DFT results

When In6NP4As (R3) is calculated with GFN1-xTB (tight binding), the volume is 24.9 Å³ per atom.
We ran PBEsol on substitutional Fe on the Mn site (Fe_Mn) in a sheet of manganese disulfide (8.33% Fe) and found that its work function φ is 5.67 eV.
When the (010) surface plane of TlHfS2F (No. 11) (3.6 Å film) is calculated with HSE06, the CBM depth below vacuum is 3.65 eV.
We ran optPBE-vdW on substitutional Sn on the Nb site (Sn_Nb) in AuNbS3 (No. 11) (1 in 6) and found that its theoretical gap between the highest occupied and lowest unoccupied levels is 0.000 eV.
When a neutral Co-on-V antisite in ZrVCo4 (F-43m) (24-atom cell) is calculated with PBEsol+DMFT, the largest persistent d-electron local moment in the paramagnet is 1.291 μB and the max. instantaneous d moment is 2.285 μB.
We ran MS-PBEl on a neutral Y vacancy in Y3PdZn3Si2 (P31m) (27-atom cell, from the pure elements) (remark: doubtful: it includes the strain energy of another functional's geometry) and found that its energy of formation is 3.78 eV.
When substitutional C on the N site (C_N) (site 5 of 6) in Zn3Al2Zr3N8 (No. 8) (1 in 16) is calculated with HSE06 (remark: doubtful), the theoretical maximum gap around the Fermi energy is 1.184 eV and the theoretical gap between the highest occupied and lowest unoccupied levels is 0.000 eV.
When Nb substituting for Mo in V3Mo (Fm-3m) (1 in 8) is calculated with PBEsol, the electronic density of states near the Fermi level (within about 0.4 eV) is 1.395 states/eV per atom.
When a sheet of MnFeS2 (P-4m2) (2 layers) is calculated with HSE06+D3(BJ) (remark: doubtful), the work function φ is 5.77 eV.
We ran BEEF-vdW on a neutral B vacancy in BaLaPt8B2 (P6/mmm) (36-atom cell, from the pure elements) (remark: doubtful: it includes the strain energy of another functional's geometry) and found that its energy of formation is 0.69 eV.
We ran HSE06 on substitutional As on the Sn site (As_Sn) in berndtite (tin disulfide) (No. 164) (1 in 9) (remark: doubtful: it includes the strain energy of another functional's geometry) and found that its substitution energy E_sub is 2.10 eV.
We ran SevenNet-l3i5 (machine-learned potential) on the (100) surface plane of Na5HCl4 (No. 139) (7.8 Å film) and found that its γ_surf is 0.30 J m⁻².